First-principles data

When RhNi4Al5 (P4/mmm) is calculated with r2SCAN+rVV10 (remark: doubtful: it includes the strain energy of another functional's geometry), the heat of formation is -0.76 eV per atom. We ran HSE06 hybrid DFT on the Zr(Sc) defect in NaScP2S6 (Fdd2) (1 in 4) and found that its theoretical maximum gap around the Fermi energy is 2.213 eV, its theoretical energy separation between the highest filled and lowest empty states is 1.335 eV, its total spin magnetic moment of the cell is 1 Bohr magnetons and its highest spin moment of any atom is 0.535 Bohr magnetons.